Simulation summary

Formula	Symmetry	Case	Functional	Remark	Result
4H-SiC	P63mc	B on C's site next to B on Si's site, in its lowest form at each charge	DD-r²SCAN	not checked against measurements	lowest of the three principal elastic dipole components, charge -1, Fermi level pinned to the VBM (positive = lattice dilation) -4.3 eV; P2 (principal elastic dipole components ordered P1 ≤ P2 ≤ P3, positive = expansive), q = -1, EF = E_VBM -2.1 eV; highest principal component of the elastic dipole tensor, P_max (charge state -1, Fermi level at the valence band maximum, positive for expansion of the host) 2.4 eV
InGaZnO4	P2/m	Sn on Ga's site next to a vacancy of O, with its cations ordered, in its lowest form at each charge	HSE06	not checked against measurements	lowest of the three principal elastic dipole components, charge +1, Fermi level pinned to the VBM (positive = lattice dilation) -0.4 eV; P2 (principal elastic dipole components ordered P1 ≤ P2 ≤ P3, positive = expansive), q = +1, EF = E_VBM 0.6 eV; highest principal component of the elastic dipole tensor, P_max (charge state +1, Fermi level at the valence band maximum, positive for expansion of the host) 9.7 eV
Al1 N1	-	substitutional In on the Al site, global-minimum configuration found for each charge state	HSE06	not checked against measurements	lowest eigenvalue of the elastic dipole tensor in charge state 0 (positive for lattice expansion) 11.5 eV; intermediate principal elastic dipole component, charge 0 (sign convention: positive = expansive) 11.5 eV; highest principal component of the elastic dipole tensor, P_max (charge state 0, positive for expansion of the host) 11.8 eV
β-Si3N4	P63/m	B on Si's site next to a vacancy of N, in its lowest form at each charge	r2SCAN	not checked against measurements	lowest eigenvalue of the elastic dipole tensor in charge state 0 (positive for lattice expansion) -18.5 eV; intermediate principal elastic dipole component, charge 0 (sign convention: positive = expansive) -18.2 eV; highest principal component of the elastic dipole tensor, P_max (charge state 0, positive for expansion of the host) -2.7 eV
monoclinic HfO2	P2_1/c	substitutional Ti on the Hf site paired with substitutional F on the O site, global-minimum configuration found for each charge state	r2SCAN	the supercell may bias an open shell's anisotropy; not checked against measurements	lowest of the three principal elastic dipole components, charge -1, Fermi level pinned to the VBM (positive = lattice dilation) -1.5 eV; P2 (principal elastic dipole components ordered P1 ≤ P2 ≤ P3, positive = expansive), q = -1, EF = E_VBM 1.4 eV; highest principal component of the elastic dipole tensor, P_max (charge state -1, Fermi level at the valence band maximum, positive for expansion of the host) 6.7 eV
Si	-	interstitial Na paired with a Ga substitutional, global-minimum configuration found for each charge state	DD-r²SCAN	-	lowest eigenvalue of the elastic dipole tensor in charge state 0 (positive for lattice expansion) 10.3 eV; intermediate principal elastic dipole component, charge 0 (sign convention: positive = expansive) 10.3 eV; highest principal component of the elastic dipole tensor, P_max (charge state 0, positive for expansion of the host) 10.6 eV
monoclinic ZrO2	-	interstitial Li, ground-state configuration along the migration path	HSE06	a rival form or path lies close; not checked against measurements	lowest of the three principal elastic dipole components, charge +1, Fermi level pinned to the VBM (positive = lattice dilation) -2.1 eV; P2 (principal elastic dipole components ordered P1 ≤ P2 ≤ P3, positive = expansive), q = +1, EF = E_VBM 3.0 eV; highest principal component of the elastic dipole tensor, P_max (charge state +1, Fermi level at the valence band maximum, positive for expansion of the host) 8.2 eV